First-principles data

Q: What does HSE06 give for Y4Te3 [R-3m]?
A: The density of states within about 0.2 eV of the Fermi level is 0.488 states/eV per atom.

Q: What does r²SCAN give for KLiO [F-43m] (on the lattice of LiAgO) (remark: without LO-TO splitting)?
A: The highest zone-center phonon is 444 cm⁻¹.

Q: What does PBEsol give for TiZrBi [I4/mmm, no. 139]?
A: The bulk modulus is 95 GPa.

Task: estimate the PET-OMAD-S (machine-learned potential) result for Sn3Ge3S4Te2 [Cm].
Answer: bulk modulus 38 GPa